DFT results

α-Al2O3 [R-3c, rhombohedral], C–Ga defect pair (C_Al–Ga_Al)
functional: r2SCAN meta-GGA
remark: C_Al–Ga_Al(-1) has rearranged away from the named sites
ε(-/+) − E_v: 3.92 eV

K2NiF4-type Ba2SnO4, N-on-O substitution (N_O), 4c position, (x, y, z) = (0, 0.5, 0)
functional: r2SCAN with HSE06 band edges
ε(0/+) − E_v: 1.08 eV
E_c − ε(0/+): 3.29 eV
ε(-/0) − E_v: 2.30 eV
E_c − ε(-/0): 2.07 eV